{"compound": "orthorhombic La₃Sb₂As", "space_group": "Immm, #71", "method": "r²SCAN+rVV10", "electrons per atom (filled shells, La 5d)": 1.9, "electrons per atom (filled shells, La 4f)": 0.2, "band centre from the Fermi level (filled shells, La 4f) [eV]": -1.17, "electrons per atom (filled shells, Sb 5s)": 1.5, "band centre from the Fermi level (filled shells, Sb 5s) [eV]": -8.40, "electrons per atom (filled shells, Sb 5p)": 3.8}
{"compound": "AgZrGe2O7", "space_group": "C2", "method": "r2SCAN meta-GGA", "electrons per atom (filled shells, Ge 4p)": 0.9, "band centre from the valence band top (filled shells, Ge 4p) [eV]": -4.29, "electrons per atom (filled shells, O 2p)": 5.0, "band centre from the valence band top (filled shells, O 2p) [eV]": -2.60}
{"compound": "TiPd8Ge2", "space_group": "C2/m", "method": "r2SCAN meta-GGA", "electrons per atom (filled shells, Ti 3d)": 2.6, "band centre from the Fermi level (filled shells, Ti 3d) [eV]": -2.37, "electrons per atom (filled shells, Pd 4d)": 9.3, "band centre from the Fermi level (filled shells, Pd 4d) [eV]": -3.05, "electrons per atom (filled shells, Ge 4s)": 1.4, "band centre from the Fermi level (filled shells, Ge 4s) [eV]": -9.22}
{"compound": "Ag2GaCrF8", "space_group": "Cmmm", "method": "r²SCAN+U", "electrons per atom (filled shells, Ag 4d)": 9.9, "band centre from the valence band top (filled shells, Ag 4d) [eV]": -0.93, "electrons per atom (filled shells, Ga 4s)": 0.4, "band centre from the valence band top (filled shells, Ga 4s) [eV]": -7.75, "electrons per atom (filled shells, Ga 4p)": 0.5, "band centre from the valence band top (filled shells, Ga 4p) [eV]": -5.82}
{"compound": "beta-CrAsO₄", "method": "r²SCAN+U", "electrons per atom (filled shells, Cr 3d)": 4.0, "band centre from the valence band top (filled shells, Cr 3d) [eV]": -2.38, "electrons per atom (filled shells, As 4s)": 0.5, "band centre from the valence band top (filled shells, As 4s) [eV]": -9.56, "electrons per atom (filled shells, As 4p)": 1.2, "band centre from the valence band top (filled shells, As 4p) [eV]": -5.72}
{"compound": "trigonal TlAgCdCl₆", "space_group": "P-31c, #163", "method": "r²SCAN+rVV10", "electrons per atom (filled shells, Tl 6s)": 1.1, "band centre from the valence band top (filled shells, Tl 6s) [eV]": -6.66, "electrons per atom (filled shells, Tl 6p)": 1.3, "electrons per atom (filled shells, Ag 4d)": 9.9, "band centre from the valence band top (filled shells, Ag 4d) [eV]": -1.63, "electrons per atom (filled shells, Cd 4d)": 10}
{"compound": "Rh4PdB2", "space_group": "Ima2", "method": "r2SCAN meta-GGA", "electrons per atom (filled shells, Rh 4d)": 8.2, "band centre from the Fermi level (filled shells, Rh 4d) [eV]": -2.85, "electrons per atom (filled shells, Pd 4d)": 9.2, "band centre from the Fermi level (filled shells, Pd 4d) [eV]": -3.07, "electrons per atom (filled shells, B 2p)": 2.3, "band centre from the Fermi level (filled shells, B 2p) [eV]": -4.86}
{"compound": "cubic YNiAuIn", "space_group": "F-43m, #216", "method": "r2SCAN meta-GGA", "electrons per atom (filled shells, In 5s)": 1.2, "band centre from the Fermi level (filled shells, In 5s) [eV]": -6.23, "electrons per atom (filled shells, In 5p)": 2.5, "band centre from the Fermi level (filled shells, In 5p) [eV]": -3.01}
{"compound": "orthorhombic Yb₂HfH₈", "space_group": "Imm2, #44", "method": "r2SCAN meta-GGA", "electrons per atom (filled shells, Yb 5d)": 1.8, "band centre from the valence band top (filled shells, Yb 5d) [eV]": -5.33, "electrons per atom (filled shells, Yb 4f)": 13.8, "band centre from the valence band top (filled shells, Yb 4f) [eV]": -0.28, "electrons per atom (filled shells, Hf 5d)": 2.9, "band centre from the valence band top (filled shells, Hf 5d) [eV]": -4.68}
{"compound": "tetragonal Ba₂MgAg₄Ge₃", "space_group": "P-4m2, #115", "method": "r2SCAN meta-GGA", "electrons per atom (filled shells, Ba 5p)": 6.0, "band centre from the Fermi level (filled shells, Ba 5p) [eV]": -13.49, "electrons per atom (filled shells, Ag 4d)": 9.8, "band centre from the Fermi level (filled shells, Ag 4d) [eV]": -5.06, "electrons per atom (filled shells, Ge 4s)": 1.7, "band centre from the Fermi level (filled shells, Ge 4s) [eV]": -8.22}
{"compound": "orthorhombic Sc₈FeSn₂", "space_group": "Immm, #71", "method": "r2SCAN meta-GGA", "electrons per atom (filled shells, Sn 5p)": 3.5, "band centre from the Fermi level (filled shells, Sn 5p) [eV]": -2.79}
{"compound": "trigonal SbTeAt", "space_group": "P3m1, #156", "method": "r²SCAN+rVV10", "electrons per atom (filled shells, Te 5p)": 4.2, "band centre from the valence band top (filled shells, Te 5p) [eV]": -2.59, "electrons per atom (filled shells, At 6p)": 5.2, "band centre from the valence band top (filled shells, At 6p) [eV]": -2.30}
{"compound": "orthorhombic LiCo₅Al₆", "space_group": "Cmmm, #65", "method": "r2SCAN meta-GGA", "electrons per atom (filled shells, Co 3d)": 8.1, "band centre from the Fermi level (filled shells, Co 3d) [eV]": -1.86, "electrons per atom (filled shells, Al 3p)": 2.4, "band centre from the Fermi level (filled shells, Al 3p) [eV]": -4.09}
{"compound": "rhombohedral Ba₃Ga(BO₃)₃", "space_group": "R-3, #148", "method": "r2SCAN meta-GGA", "electrons per atom (filled shells, B 2p)": 1.1, "band centre from the valence band top (filled shells, B 2p) [eV]": -4.07, "electrons per atom (filled shells, O 2p)": 5.1, "band centre from the valence band top (filled shells, O 2p) [eV]": -2.40}
{"compound": "triclinic Y₃(BO₃)S₃", "space_group": "P-1, #2", "method": "r2SCAN meta-GGA", "electrons per atom (filled shells, S 3p)": 4.8, "band centre from the valence band top (filled shells, S 3p) [eV]": -1.96}
{"compound": "tetragonal HfTaCu₂Ge₄", "space_group": "P4mm, #99", "method": "r2SCAN meta-GGA", "electrons per atom (filled shells, Hf 5d)": 3.3, "band centre from the Fermi level (filled shells, Hf 5d) [eV]": -2.85, "electrons per atom (filled shells, Ta 5d)": 4.2, "band centre from the Fermi level (filled shells, Ta 5d) [eV]": -2.91, "electrons per atom (filled shells, Cu 3d)": 9.7, "band centre from the Fermi level (filled shells, Cu 3d) [eV]": -3.67}